Calculated properties

Task: estimate the DFT-PBEsol result for neutral palladium on the hafnium site in tetragonal Hf2Pd9V [P4/mmm, No. 123] (supercell size: 24 atoms, reference: pure elements).
Answer: formation energy 2.98 eV

Q: What does DFT (LDA) give for a neutral vacancy on the hydrogen sublattice in γ-vanadium dihydride (24-atom cell, V-rich growth conditions)?
A: The formation energy is 0.14 eV.